{"compound": "InBrF2", "space_group": "Cmcm", "method": "r²SCAN+rVV10", "D_calc [g/cm³]": 4.41, "energy relative to competing phases [meV per atom]": 72, "crystal binding energy relative to isolated atoms [eV/atom]": 3.63}